Formula	System	Theory	Remark	Result
α-cristobalite SiO2(101) with 4.9 single silanols per nm²	gain peak (mostly the symmetric C-H stretch of CH3 bonded to C) in the infrared difference spectrum (after less before, reacting groups only, field normal to the surface, 20 cm-1 line width) of the step O-H* + Ru(EtCp)(dmpd) → O-Ru(EtCp)* + Hdmpd (dmpd = 2,4-dimethylpentadienyl), 1.6 nm² cell	r²SCAN+rVV10	such values missed their lab check in r2SCAN+rVV10; the product may have lower forms	harmonic wavenumber 3021 cm-1
gaseous Y(SMe)3	-	PBE0-D3(BJ)	-	Y-S distance (centre to ligand) 2.531 Å; intrinsic atomic orbital charge on the central Y 1.06 e; Bader charge on the central Y 1.98 e
a shorted capacitor of polar (Pca21) Hf0.5Zr0.5O2 (001) between NbN(001) electrodes	8 cation planes thick, ordered alloy, rock-salt NbN strained to fit the film, abrupt single-domain model, polarization counted from cubic fluorite	r²SCAN+rVV10	the same calculation in HSE06 missed its lab check; the electrode is strained by up to 6.6%; the film became distorted at an interface	electron barrier (interface that the polarization points away from) 2.13 eV; electron barrier (interface that the polarization points toward) 1.31 eV; hole barrier (interface that the polarization points away from) 2.48 eV; hole barrier (interface that the polarization points toward) 3.29 eV
gallium mononitride	Au_Ga, charge state +1, 3 unpaired electrons, free-carrier scattering neglected, defect concentration 1 × 10²⁰ cm⁻³, directionally averaged	r²SCAN + T-matrix and Boltzmann transport	this method missed its lab check on dopants that give free carriers; leaves out scattering by the defect's spin or reorientation	lattice thermal conductivity at 300 K (with only the defect's mass change) 109 W/(m K)
monoclinic hafnium dioxide	Se_O, O site surrounded by 3 Hf atoms averaging 2.08 Å away, m_tot(q = +6) = 0 μB, m_tot(q = +5) = 1 μB, q = +5 not in its ground-state configuration	DFT-HSE06	it has rearranged away from the named sites; one charge is never the lowest (negative U); an unsure charge correction	transition level above valence band (+6/+5) 1.83 eV; transition level below conduction band (+6/+5) 3.89 eV
reaction 2 [AlI3]2(g) + 1/2 [ScI3]2(g) + 6 H2(g) → Al3Sc(s) + AlI3(g) + 12 HI(g)	-	RPBE//rev-vdW-DF2	this method missed its lab check, putting depositions too far uphill	electronic reaction energy 12.36 eV; reaction free energy with each gas at 1 bar (200 °C) 8.73 eV; reaction free energy with each gas at 1 bar (300 °C) 8.07 eV; reaction free energy with each gas at 1 bar (400 °C) 7.42 eV
cubic aluminum monophosphide	As_P, uncharged defects, concentration 1×10^20 cm^-3	PBEsol (partly with r²SCAN force constants) + T-matrix and Boltzmann transport	the same calculation in r2SCAN missed its lab check	mean phonon-defect scattering rate from the force-constant change alone (1 THz) 0.0016 ns⁻¹; mean phonon-defect scattering rate from the force-constant change alone (1.5 THz) 0.010 ns⁻¹; mean phonon-defect scattering rate from the force-constant change alone (2 THz) 0.051 ns⁻¹; mean phonon-defect scattering rate from the force-constant change alone (3 THz) 1.0 ns⁻¹; mean phonon-defect scattering rate from the force-constant change alone (4 THz) 6.5 ns⁻¹; mean phonon-defect scattering rate from the force-constant change alone (6 THz) 5.7 ns⁻¹
adsorbed iridium cluster of 5 atoms on clean RuO2(110)	lowest-lying isomer found, unreacted with the support	DFT-PBEsol	the same calculation in r2SCAN+rVV10 missed its lab check; rests on an intact structure that is metastable against reacting with the surface; the slab's magnetism may be an artefact	binding energy per atom against isolated adatoms (positive if bound) 1.80 eV; energy to detach one atom as an isolated adatom 2.56 eV; energy to split into adsorbed clusters of 3 and 2 atoms 3.99 eV